orthorhombic Pb3CdSeTe3 (space group #38) | HISS | isotropic aggregate V_S: 1.485 km/s | Debye temperature Θ_D from the average sound velocity: 152.9 K
monoclinic SnPbSi4C2Ge4 (space group #8) | SevenNet-0 (machine-learned potential) | isotropic aggregate V_S: 2.116 km/s | Debye temperature Θ_D from the average sound velocity: 258.2 K
Ba2Mg3CdSb4 (space group C222) | DFT (PBEsol) | isotropic aggregate V_S: 1.828 km/s | Debye temperature Θ_D from the average sound velocity: 196.3 K
triclinic Cs2InBiIBr5 (space group #1) | r2SCAN meta-GGA (remark: doubtful) | isotropic aggregate V_S: 1.113 km/s | Debye temperature Θ_D from the average sound velocity: 107.1 K